Relaxed structures from a DFT study of trisilylamine adsorbed on Ge(100)-(2×1), with one Cl on each dimer atom

They can include metastable forms and reference structures, such as a clean host or a free molecule. Learned potentials proposed many of the starting structures, and made any amorphous part.

A slab (Cl8Ge56H25NSi3), relaxed in r2SCAN+rVV10 with the first 32 atoms held:
93
Lattice="11.3135 0 0 0 11.3135 0 0 0 32" pbc="T T F"
H 3.676 0.848 5.005
H 9.331 0.846 5
H 4.809 1.98 5.005
H 10.467 1.982 5
H 0.846 3.675 5
H 6.505 3.676 5.005
H 1.982 4.811 5
H 7.637 4.809 5.005
H 3.675 6.503 5
H 9.333 6.505 5.005
H 4.811 7.639 5
H 10.465 7.637 5.005
H 0.848 9.333 5.005
H 6.503 9.331 5
H 1.98 10.465 5.005
H 7.639 10.467 5
Ge 2.828 0 5.937
Ge 8.485 0 5.937
Ge 0 2.828 5.937
Ge 5.657 2.828 5.937
Ge 2.828 5.657 5.937
Ge 8.485 5.657 5.937
Ge 0 8.485 5.937
Ge 5.657 8.485 5.937
Ge 1.414 1.414 7.351
Ge 7.071 1.414 7.351
Ge 4.243 4.243 7.351
Ge 9.899 4.243 7.351
Ge 1.414 7.071 7.351
Ge 7.071 7.071 7.351
Ge 4.243 9.899 7.351
Ge 9.899 9.899 7.351
Ge 11.293 0.017 8.758
Ge 8.505 2.805 8.757
Ge 2.808 2.851 8.755
Ge 0.019 5.641 8.759
Ge 5.635 5.676 8.757
Ge 2.845 8.466 8.759
Ge 8.467 8.504 8.758
Ge 5.681 11.293 8.756
Ge 4.249 1.419 10.081
Ge 7.068 4.238 10.086
Ge 9.9 7.075 10.098
Ge 1.409 9.897 10.098
Ge 9.899 1.409 10.245
Ge 1.414 4.245 10.243
Ge 4.24 7.071 10.244
Ge 7.076 9.899 10.245
Ge 2.837 0.006 11.446
Ge 5.656 2.828 11.465
Ge 8.481 5.65 11.456
Ge 11.307 8.489 11.486
Ge 0 2.828 11.693
Ge 2.825 5.66 11.702
Ge 5.659 8.484 11.693
Ge 8.49 11.308 11.709
Ge 1.488 1.349 12.988
Ge 7.007 1.476 13.008
Ge 4.304 4.179 13.007
Ge 9.832 4.306 12.998
Ge 7.136 7.001 12.998
Ge 1.345 7.136 13.024
Ge 9.963 9.834 13.048
Ge 4.178 9.97 12.988
Ge 5.132 0.521 14.257
Ge 3.352 2.304 14.258
Ge 7.961 3.351 14.258
Ge 6.178 5.132 14.259
Ge 10.792 6.158 14.277
Ge 8.992 7.946 14.283
Ge 2.326 9.007 14.263
Ge 0.539 10.811 14.272
Cl 0.016 0.256 16.222
Cl 0.044 5.468 16.235
Cl 3.054 8.419 16.2
Cl 5.641 0.012 16.283
Cl 2.86 2.818 16.287
Cl 8.458 2.837 16.286
Cl 5.66 5.62 16.288
Cl 8.274 8.454 16.251
H 11.283 8.55 16.772
Si 11.075 8.676 18.245
H 2.733 11.063 18.22
H 10.123 9.782 18.496
H 10.519 7.392 18.734
H 1.909 6.478 18.761
N 1.245 9.003 19.076
H 3.684 8.028 19.313
Si 1.849 10.612 19.326
H 0.71 0.24 19.444
Si 2.261 7.679 19.558
H 2.644 10.618 20.581
H 2.1 7.368 21

A slab (Cl8Ge56H25NSi3), relaxed in r2SCAN+rVV10 with the first 32 atoms held:
93
Lattice="11.3135 0 0 0 11.3135 0 0 0 32" pbc="T T F"
H 3.676 0.848 5.005
H 9.331 0.846 5
H 4.809 1.98 5.005
H 10.467 1.982 5
H 0.846 3.675 5
H 6.505 3.676 5.005
H 1.982 4.811 5
H 7.637 4.809 5.005
H 3.675 6.503 5
H 9.333 6.505 5.005
H 4.811 7.639 5
H 10.465 7.637 5.005
H 0.848 9.333 5.005
H 6.503 9.331 5
H 1.98 10.465 5.005
H 7.639 10.467 5
Ge 2.828 0 5.937
Ge 8.485 0 5.937
Ge 0 2.828 5.937
Ge 5.657 2.828 5.937
Ge 2.828 5.657 5.937
Ge 8.485 5.657 5.937
Ge 0 8.485 5.937
Ge 5.657 8.485 5.937
Ge 1.414 1.414 7.351
Ge 7.071 1.414 7.351
Ge 4.243 4.243 7.351
Ge 9.899 4.243 7.351
Ge 1.414 7.071 7.351
Ge 7.071 7.071 7.351
Ge 4.243 9.899 7.351
Ge 9.899 9.899 7.351
Ge 11.294 0.022 8.756
Ge 2.806 2.848 8.756
Ge 8.505 2.811 8.758
Ge 0.018 5.638 8.759
Ge 5.639 5.677 8.757
Ge 2.851 8.465 8.757
Ge 8.465 8.503 8.758
Ge 5.677 11.29 8.758
Ge 4.237 1.41 10.086
Ge 7.071 4.245 10.094
Ge 9.897 7.07 10.097
Ge 1.418 9.903 10.086
Ge 9.899 1.415 10.243
Ge 1.413 4.242 10.245
Ge 4.247 7.071 10.245
Ge 7.071 9.894 10.247
Ge 5.65 2.825 11.452
Ge 8.482 5.658 11.478
Ge 0.004 8.493 11.455
Ge 2.828 11.312 11.468
Ge 8.486 -0.001 11.695
Ge 11.311 2.829 11.702
Ge 2.833 5.656 11.695
Ge 5.662 8.478 11.709
Ge 1.477 1.352 13.011
Ge 7 1.482 12.99
Ge 4.313 4.173 13.002
Ge 9.832 4.309 13.018
Ge 7.14 7.001 13.037
Ge 1.352 7.141 12.991
Ge 9.968 9.835 13.002
Ge 4.181 9.96 13.011
Ge 5.135 0.524 14.257
Ge 3.352 2.305 14.261
Ge 7.97 3.325 14.273
Ge 6.168 5.126 14.289
Ge 10.81 6.18 14.259
Ge 9.019 7.975 14.278
Ge 2.303 9.007 14.259
Ge 0.525 10.79 14.263
Cl 8.593 2.539 16.183
Cl 0.196 5.592 16.208
Cl 5.428 5.716 16.228
Cl 5.64 0.01 16.284
Cl 2.836 2.799 16.289
Cl 2.798 8.505 16.291
Cl 8.487 8.649 16.25
Cl 0.047 11.293 16.298
H 8.434 5.56 16.76
Si 8.22 5.424 18.232
H 11.281 3.092 18.278
H 7.272 4.314 18.471
H 7.655 6.705 18.723
H 10.394 7.625 18.732
N 9.702 5.106 19.07
H 9.184 2.542 19.34
Si 10.313 3.503 19.329
H 0.814 6.072 19.415
Si 10.697 6.442 19.573
H 11.019 3.469 20.636
H 10.459 6.785 20.997

A slab (Cl8Ge56H25NSi3), relaxed in r2SCAN+rVV10 with the first 32 atoms held:
93
Lattice="11.3135 0 0 0 11.3135 0 0 0 32" pbc="T T F"
H 3.676 0.848 5.005
H 9.331 0.846 5
H 4.809 1.98 5.005
H 10.467 1.982 5
H 0.846 3.675 5
H 6.505 3.676 5.005
H 1.982 4.811 5
H 7.637 4.809 5.005
H 3.675 6.503 5
H 9.333 6.505 5.005
H 4.811 7.639 5
H 10.465 7.637 5.005
H 0.848 9.333 5.005
H 6.503 9.331 5
H 1.98 10.465 5.005
H 7.639 10.467 5
Ge 2.828 0 5.937
Ge 8.485 0 5.937
Ge 0 2.828 5.937
Ge 5.657 2.828 5.937
Ge 2.828 5.657 5.937
Ge 8.485 5.657 5.937
Ge 0 8.485 5.937
Ge 5.657 8.485 5.937
Ge 1.414 1.414 7.351
Ge 7.071 1.414 7.351
Ge 4.243 4.243 7.351
Ge 9.899 4.243 7.351
Ge 1.414 7.071 7.351
Ge 7.071 7.071 7.351
Ge 4.243 9.899 7.351
Ge 9.899 9.899 7.351
Ge 11.291 0.019 8.757
Ge 2.81 2.848 8.755
Ge 8.502 2.81 8.756
Ge 0.023 5.637 8.76
Ge 5.637 5.675 8.758
Ge 2.848 8.463 8.756
Ge 8.466 8.509 8.755
Ge 5.678 11.293 8.76
Ge 4.242 1.416 10.091
Ge 7.067 4.239 10.094
Ge 9.9 7.077 10.086
Ge 1.411 9.894 10.087
Ge 9.894 1.415 10.241
Ge 1.423 4.242 10.247
Ge 4.242 7.07 10.245
Ge 7.073 9.897 10.25
Ge 8.482 5.668 11.449
Ge 5.651 2.826 11.474
Ge 11.312 8.485 11.468
Ge 2.825 11.309 11.452
Ge 8.48 0.007 11.705
Ge 11.31 2.829 11.689
Ge 2.843 5.65 11.709
Ge 5.662 8.476 11.702
Ge 1.476 1.345 12.991
Ge 7.001 1.488 13.023
Ge 4.342 4.19 13.033
Ge 9.83 4.318 12.979
Ge 7.122 6.975 13.013
Ge 1.353 7.129 13.007
Ge 9.962 9.841 13.012
Ge 4.183 9.971 12.994
Ge 3.332 2.316 14.249
Ge 8.996 7.957 14.24
Ge 2.316 9.008 14.242
Ge 5.125 0.522 14.278
Ge 7.974 3.37 14.252
Ge 6.182 5.143 14.336
Ge 10.783 6.182 14.252
Ge 0.53 10.786 14.263
H 5.774 5.554 15.751
Cl 8.77 2.731 16.156
Cl 2.589 2.869 16.203
Cl 11.265 5.696 16.293
Cl 8.459 8.447 16.272
Cl 2.871 8.483 16.258
Cl 5.659 11.195 16.27
Cl 0.04 11.252 16.305
H 5.69 2.942 16.54
H 2.932 5.737 17.52
H 7.655 5.416 17.672
Si 5.605 3.097 18.023
H 6.056 7.219 18.117
N 5.245 4.751 18.425
H 4.537 2.216 18.54
Si 6.538 5.881 18.524
H 6.917 2.732 18.602
Si 3.623 5.306 18.759
H 2.85 4.209 19.385
H 3.717 6.466 19.677
Cl 7.269 6.052 20.435

A slab (Cl8Ge56H25NSi3), relaxed in r2SCAN+rVV10 with the first 32 atoms held:
93
Lattice="11.3135 0 0 0 11.3135 0 0 0 32" pbc="T T F"
H 3.676 0.848 5.005
H 9.331 0.846 5
H 4.809 1.98 5.005
H 10.467 1.982 5
H 0.846 3.675 5
H 6.505 3.676 5.005
H 1.982 4.811 5
H 7.637 4.809 5.005
H 3.675 6.503 5
H 9.333 6.505 5.005
H 4.811 7.639 5
H 10.465 7.637 5.005
H 0.848 9.333 5.005
H 6.503 9.331 5
H 1.98 10.465 5.005
H 7.639 10.467 5
Ge 2.828 0 5.937
Ge 8.485 0 5.937
Ge 0 2.828 5.937
Ge 5.657 2.828 5.937
Ge 2.828 5.657 5.937
Ge 8.485 5.657 5.937
Ge 0 8.485 5.937
Ge 5.657 8.485 5.937
Ge 1.414 1.414 7.351
Ge 7.071 1.414 7.351
Ge 4.243 4.243 7.351
Ge 9.899 4.243 7.351
Ge 1.414 7.071 7.351
Ge 7.071 7.071 7.351
Ge 4.243 9.899 7.351
Ge 9.899 9.899 7.351
Ge 11.295 0.018 8.757
Ge 2.809 2.848 8.758
Ge 8.509 2.809 8.757
Ge 0.019 5.636 8.757
Ge 5.636 5.68 8.756
Ge 2.848 8.465 8.759
Ge 8.465 8.504 8.758
Ge 5.674 11.294 8.756
Ge 4.24 1.411 10.093
Ge 7.073 4.247 10.084
Ge 9.898 7.069 10.092
Ge 1.415 9.899 10.095
Ge 9.907 1.416 10.245
Ge 1.415 4.244 10.244
Ge 4.24 7.069 10.248
Ge 7.066 9.898 10.24
Ge 5.659 2.834 11.448
Ge 2.823 0.001 11.473
Ge 8.48 5.659 11.467
Ge 0.001 8.48 11.464
Ge 8.483 0 11.685
Ge 0.013 2.826 11.704
Ge 2.831 5.651 11.704
Ge 5.65 8.489 11.702
Ge 1.505 1.364 13.029
Ge 7.005 1.483 12.985
Ge 4.301 4.149 13.003
Ge 9.838 4.306 13.001
Ge 7.125 7.008 13.014
Ge 1.355 7.138 13.015
Ge 9.96 9.838 12.993
Ge 4.173 9.968 13.018
Ge 5.13 0.547 14.243
Ge 7.967 3.347 14.248
Ge 6.172 5.117 14.249
Ge 10.78 6.189 14.25
Ge 3.356 2.317 14.309
Ge 9.001 7.971 14.255
Ge 2.294 9.02 14.275
Ge 0.504 10.806 14.254
H 3.021 2.703 15.746
Cl 11.19 0.007 16.246
Cl 5.796 11.311 16.226
Cl 8.5 2.838 16.27
Cl 5.624 5.567 16.287
Cl 11.264 5.691 16.292
Cl 2.815 8.477 16.296
Cl 8.484 8.463 16.284
H 2.747 0.342 17.044
H 2.767 4.639 17.441
H 1.137 2.841 17.46
Si 2.189 3.535 18.245
Si 3.093 0.688 18.44
H 6.072 2.625 18.366
N 3.428 2.363 18.604
H 4.255 11.231 18.928
Si 4.941 2.901 19.283
H 1.591 4.106 19.476
H 4.822 4.365 19.497
Cl 1.459 0.153 19.573
H 5.199 2.226 20.578

A slab (Cl8Ge56H25NSi3), relaxed in r2SCAN+rVV10 with the first 32 atoms held:
93
Lattice="11.3135 0 0 0 11.3135 0 0 0 32" pbc="T T F"
H 3.676 0.848 5.005
H 9.331 0.846 5
H 4.809 1.98 5.005
H 10.467 1.982 5
H 0.846 3.675 5
H 6.505 3.676 5.005
H 1.982 4.811 5
H 7.637 4.809 5.005
H 3.675 6.503 5
H 9.333 6.505 5.005
H 4.811 7.639 5
H 10.465 7.637 5.005
H 0.848 9.333 5.005
H 6.503 9.331 5
H 1.98 10.465 5.005
H 7.639 10.467 5
Ge 2.828 0 5.937
Ge 8.485 0 5.937
Ge 0 2.828 5.937
Ge 5.657 2.828 5.937
Ge 2.828 5.657 5.937
Ge 8.485 5.657 5.937
Ge 0 8.485 5.937
Ge 5.657 8.485 5.937
Ge 1.414 1.414 7.351
Ge 7.071 1.414 7.351
Ge 4.243 4.243 7.351
Ge 9.899 4.243 7.351
Ge 1.414 7.071 7.351
Ge 7.071 7.071 7.351
Ge 4.243 9.899 7.351
Ge 9.899 9.899 7.351
Ge 11.292 0.018 8.757
Ge 2.81 2.85 8.756
Ge 8.499 2.81 8.757
Ge 0.024 5.638 8.759
Ge 5.637 5.675 8.759
Ge 2.849 8.46 8.756
Ge 8.466 8.508 8.756
Ge 5.676 11.295 8.76
Ge 4.243 1.419 10.093
Ge 7.064 4.238 10.098
Ge 9.902 7.075 10.086
Ge 1.411 9.89 10.085
Ge 9.894 1.416 10.238
Ge 1.425 4.248 10.248
Ge 4.242 7.067 10.247
Ge 7.069 9.897 10.247
Ge 8.485 5.665 11.449
Ge 2.826 11.306 11.445
Ge 5.645 2.832 11.485
Ge 0.002 8.481 11.471
Ge 8.477 0.007 11.698
Ge 11.311 2.834 11.682
Ge 2.843 5.652 11.72
Ge 5.66 8.474 11.7
Ge 1.476 1.349 12.975
Ge 7.004 1.487 13.021
Ge 9.834 4.318 12.982
Ge 7.125 6.974 13.007
Ge 1.357 7.135 13.023
Ge 9.955 9.84 13.002
Ge 4.181 9.969 12.992
Ge 4.337 4.194 13.058
Ge 3.331 2.296 14.248
Ge 8.995 7.959 14.238
Ge 2.301 9.036 14.246
Ge 0.513 10.803 14.245
Ge 5.131 0.516 14.27
Ge 7.975 3.371 14.251
Ge 6.194 5.146 14.34
Ge 10.783 6.183 14.256
H 5.832 5.557 15.768
Cl 2.57 2.723 16.223
Cl 8.741 2.763 16.176
Cl 11.267 5.691 16.297
Cl 8.442 8.438 16.268
Cl 2.827 8.627 16.294
Cl 5.664 11.21 16.268
Cl 11.301 11.258 16.28
H 5.663 2.948 16.581
H 3.229 5.702 16.8
H 7.755 5.494 17.976
Si 5.582 3.199 18.051
Si 3.609 5.503 18.221
N 5.236 4.882 18.334
H 6.16 7.325 18.291
H 4.511 2.353 18.62
H 6.89 2.877 18.664
Si 6.538 5.951 18.682
H 2.661 4.546 18.838
H 3.562 6.806 18.924
Cl 6.982 5.981 20.687
